{"formula": "Pt2KS3", "sg": "R-3m", "xc": "r2SCAN+rVV10", "formation energy from the elements [eV atom⁻¹]": -0.79}
{"formula": "Lu4Ba3O9 (02-27) surface", "sg": "R32", "xc": "r2SCAN", "E_surf [J/m²]": 1.06}
{"formula": "Bi2Ba2O2Te3", "sg": "C2/m", "xc": "r2SCANh", "ε_inf": 9.70, "frequency of the softest optical mode at the Brillouin-zone center [cm-1]": 47, "frequency of the highest optical mode at the Γ point (LO–TO splitting included) [cm-1]": 543}
{"formula": "triclinic disilver dimolybdate", "xc": "r2SCAN+rVV10", "calculated density [g/cc]": 6.08, "decomposition energy (negative if stable) [meV per atom]": -8, "E_coh per atom [eV atom⁻¹]": 5.10}
{"formula": "Ni3Cd2O8", "sg": "C2/m", "xc": "r2SCAN+U", "K0 [GPa]": 163}
{"formula": "TaTi4C4", "sg": "I4/m", "xc": "Eliashberg theory (on r2SCAN's linear response, with PBEsol's spin-orbit correction)", "ξ_clean (r²SCAN, incl. spin-orbit coupling correction, if any) [nm]": 239, "λ⟨ω²⟩ (r2SCAN, with any SOC correction) [meV²]": 1121, "logarithmic moment ω_log of the Eliashberg spectral function at the r2SCAN level, after any spin-orbit correction [meV]": 32.6}
{"formula": "MoHf3C4", "sg": "R-3m", "xc": "G₀W₀@r2SCAN", "hot-electron lifetime at 2 eV (G0W0) [fs]": 7.0, "electron λ_inel (2 eV, G₀W₀) [nm]": 3.5, "electron λ_inel (5 eV, G₀W₀) [nm]": 1.53, "G0W0 hole lifetime at 2 eV [fs]": 11.8, "G0W0 hole inelastic mean free path at 2 eV [nm]": 6.2}
{"formula": "Y4SbSe3", "sg": "R-3m", "xc": "r2SCAN", "magnetization M [μB per atom]": 0.00}
{"formula": "GaCaGe", "sg": "P3m1", "xc": "rev-vdW-DF2", "calculated density [g/cc]": 4.50, "decomposition energy (negative if stable) [meV per atom]": 34, "density of states at the Fermi level [per eV per atom]": 0.37}
{"formula": "Sr2NiTaO6", "sg": "I4/m", "case": "(121) surface", "xc": "r2SCAN", "E_surf [J/m²]": 1.21}
{"formula": "Rh2Mg6Li", "sg": "P42/mnm", "xc": "r2SCAN", "mean atomic volume [Å^3/atom]": 17.1}
{"formula": "In4NiSr (1 0 0) surface", "sg": "Cmcm", "case": "spin-restricted", "xc": "PBEsol", "E_surf [J/m²]": 0.87}
{"formula": "Pt12MnHf3", "sg": "P4/mmm", "xc": "r2SCAN", "formation energy from the elements [eV atom⁻¹]": -1.00}
{"formula": "BaSeF", "sg": "C2/m", "xc": "r2SCAN", "calculated density [g/cc]": 5.28, "decomposition energy (negative if stable) [meV per atom]": -5, "E_coh per atom [eV atom⁻¹]": 4.73}
{"formula": "ScHf3Si4", "sg": "Pm", "case": "(100) surface", "xc": "r2SCAN", "E_surf [J/m²]": 1.75}
{"formula": "Ca4Sb2Te", "sg": "I-42d", "xc": "Boltzmann equation in r2SCAN", "fraction of the phonon thermal conductivity carried by interband tunneling at room temperature (r2SCAN BTE) [%]": 13.45, "r2SCAN Boltzmann-transport lattice thermal conductivity anisotropy (highest/lowest direction) at room temperature": 1.14, "smallest principal value of the lattice thermal conductivity tensor at room temperature from the Boltzmann transport equation with r²SCAN [W/m·K]": 1.47, "⟨Γ/ω⟩ (phonon BTE, r2SCAN, 300 K) [%]": 2.13, "average lattice thermal conductivity at room temperature (r2SCAN) [W/m·K]": 1.54}
{"formula": "sulvanite Cu3NbTe4", "sg": "P-43m", "xc": "r2SCAN", "r2SCAN electron-phonon coupling constant λ at a doping of 0.05 holes per atom": 0.216, "ω_log (r2SCAN, 0.05 holes/atom) [meV]": 11.5, "r2SCAN superconducting transition temperature from anisotropic theory with 0.05 holes per atom [K]": 0.0, "r2SCAN superconducting transition temperature at a doping of 0.05 holes per atom [K]": 0.0}
{"formula": "BaYCuSe3", "sg": "Cmcm", "xc": "HSE06", "theoretical Eg (direct) [eV]": 2.12, "calculated density [g/cc]": 5.61, "decomposition energy (negative if stable) [meV per atom]": -55}
{"formula": "LaYO3 (lanthanum yttriate)", "sg": "Ibca", "xc": "Boltzmann equation in the hybrid HSE06", "off-diagonal fraction κOD/κL at room temperature from phonon Boltzmann transport at the HSE06 level [%]": 10.36, "κph anisotropy ratio (max/min, 300 K, HSE06-BTE)": 1.13, "min. principal κL (300 K, BTE, HSE06) [W/m·K]": 5.35, "phonon ⟨Γ/ω⟩ at room temperature (HSE06, BTE) [%]": 2.30, "HSE06 lattice thermal conductivity κ_lat at room temperature, averaged over x, y and z [W/m·K]": 5.62}
{"formula": "Zn2SiS4", "sg": "I-42m", "case": "temperature: 300", "xc": "PBEsol", "lattice thermal conductivity κl parallel to c at room temperature from Boltzmann transport calculations with the PBEsol functional [W/m·K]": 14.56}
{"formula": "ZrHfSb (0 0 1) surface", "sg": "I4/mmm", "xc": "r2SCAN", "E_surf [J/m²]": 1.23}
{"formula": "chalcopyrite zinc tin diarsenide", "sg": "I-42d", "xc": "r2SCAN", "shear modulus [GPa]": 36, "Young's modulus E [GPa]": 90, "measured": "Young's modulus = 98 GPa"}
{"formula": "ZnInON", "sg": "Pmc21", "xc": "HSE06", "theoretical band gap Eg [eV]": 1.10}
{"formula": "Sc5Ge2Bi2", "sg": "Cmce", "xc": "linear response in r2SCAN", "λ": 0.20}